Crystal; Functional; Remark; Rate constant k_hop(25 °C) per path, easiest direction [s⁻¹]; Rate constant k_hop(100 °C) per path, easiest direction [s⁻¹]; Rate constant k_hop(250 °C) per path, easiest direction [s⁻¹]; Rate constant k_hop(400 °C) per path, easiest direction [s⁻¹]
single V adatom on uncoated MgO(100); transition-state theory on PBEsol with r2SCAN+rVV10's prefactor; "the same calculation in r2SCAN+rVV10 missed its lab check on barriers; assumes that the spin changes freely along the path; functionals disagree on its spin"; 3000; 170000; 1.7e+07; 2.2e+08